Calculated properties

Task: estimate the PBE0-D3(BJ) result for gaseous Al(Me-amd)Cl2 (Me-amd: N,N'-dimethylacetamidinate).
Answer: electric dipole moment 6.61 D, highest occupied molecular orbital energy -6.85 eV, calculated HOMO-LUMO gap (E_LUMO − E_HOMO) 6.26 eV, ZPE 355.8 kJ/mol and S°(298 K) 465 J/(mol K)